Calculated properties

Q: What does r²SCAN give for LaIrGe (P213)?
A: The reflectance (450 nm) is 47 %, the reflectance (550 nm) is 50 %, the reflectance (633 nm) is 51 % and the reflectance (650 nm) is 52 %.

Task: estimate the r²SCAN result for Y2CuIn3 intermetallic (P3m1, trigonal).
Answer: states at the Fermi level 0.15 per eV per atom